DFT results

Task: estimate the r2SCAN result for one boron atom captured by a single vacancy in Mo (Im3̄m) (B next to 13 Mo).
Answer: shortest B-Mo interatomic distance 2.44 Å and distance from B to the nearest ideal Mo lattice site (vacant) 0.53 Å